r²SCAN on r²SCAN+rVV10 geometries gives a C atom (in C2H3O2; bonded to 2 O and C) of reacted acetic acid (split into C2H3O2 (on Si) and H (on O)) on SiO₂ (amorphous, dried, strained and exposed Si, free OH: 1.4/nm²) (coverage 0.69 per nm²) (remark: one small patch, and a learned potential made the glass; the surface is metastable, as it has a lower form; other products may be lower) a Bader charge of C (ground state) of 1.58 e.

r²SCAN on r²SCAN+rVV10 geometries gives a C atom (in C5HF6O2; bonded to H and 2 C) of reacted hexafluoroacetylacetone (enol) (split into C5HF6O2 (on Al) and H (on O)) on bare α-Al2O3(0001) (coverage 0.73 per nm²) (remark: other products may be lower) a Bader charge of C (ground state) of 0.18 e.